DFT results

An H atom (of a hydroxyl; nearest O at 0.979 and 1.81 Å; its O has Zn at 1.93 Å (which has 4 O), In at 2.13 Å (6 O), Zn at 2.17 Å (5 O)) at interstitial H (charge +1; as a hydroxyl; nearest metals Zn at 2.2 Å, Zn at 2.4 Å, In at 2.5 Å, Ga at 2.7 Å and Ga at 2.8 Å) in amorphous-phase InGaZnO4 was studied in HSE06 on r2SCAN geometries (remark: such values missed their lab check, which had only other elements; a learned potential made the glass), where its ²H NMR quadrupolar coupling parameter C_Q equals 0.252 MHz and its EFG asymmetry parameter η equals 0.05.